Calculated properties

bixbyite Dy2O3, calcium substituting for dysprosium, on the 8a site with 6 O neighbours at a mean 2.28 Å
functional: r2SCAN meta-GGA
distance from the Ca atom to its nearest neighbour, O (charge 0): 2.30 Å
displacement of the Ca atom from the lattice site (charge 0): 0.08 Å

tetragonal rutile SnO2, calcium substituting for tin
functional: r2SCAN meta-GGA
distance from the Ca atom to its nearest neighbour, O (charge 0): 2.12 Å
displacement of the Ca atom from the lattice site (charge 0): 0.33 Å
distance from the Ca atom to its nearest neighbour, O (charge -1): 2.19 Å
displacement of the Ca atom from the lattice site (charge -1): 0.08 Å
distance from the Ca atom to its nearest neighbour, O (charge -2): 2.20 Å
displacement of the Ca atom from the lattice site (charge -2): 0.00 Å

cuprite Cu2O, calcium substituting for copper
functional: DD-RSH-CAM
distance from the Ca atom to its nearest neighbour, O (charge +1): 2.18 Å
displacement of the Ca atom from the lattice site (charge +1): 1.05 Å
distance from the Ca atom to its nearest neighbour, O (charge 0): 2.18 Å
displacement of the Ca atom from the lattice site (charge 0): 1.02 Å

inverse spinel Zn2SnO4 [#91], calcium substituting for zinc, on the 4c site with 4 O neighbours at a mean 1.99 Å
functional: DD-RSH-CAM
remark: this charge state isn't settled
distance from the Ca atom to its nearest neighbour, O (charge +1): 2.12 Å
displacement of the Ca atom from the lattice site (charge +1): 0.21 Å
distance from the Ca atom to its nearest neighbour, O (charge 0): 2.16 Å
displacement of the Ca atom from the lattice site (charge 0): 0.02 Å

rutile TiO2 [P42/mnm], Ca on Ti's site
functional: r2SCAN meta-GGA
distance from the Ca atom to its nearest neighbour, O (charge 0): 2.13 Å
displacement of the Ca atom from the lattice site (charge 0): 0.44 Å
distance from the Ca atom to its nearest neighbour, O (charge -2): 2.17 Å
displacement of the Ca atom from the lattice site (charge -2): 0.02 Å

bixbyite Y2O3, calcium substituting for yttrium, on the 8a site with 6 O neighbours at a mean 2.28 Å
functional: HSE06 hybrid DFT
distance from the Ca atom to its nearest neighbour, O (charge +2): 2.20 Å
displacement of the Ca atom from the lattice site (charge +2): 0.38 Å
distance from the Ca atom to its nearest neighbour, O (charge +1): 2.22 Å
displacement of the Ca atom from the lattice site (charge +1): 0.32 Å
distance from the Ca atom to its nearest neighbour, O (charge 0): 2.29 Å
displacement of the Ca atom from the lattice site (charge 0): 0.10 Å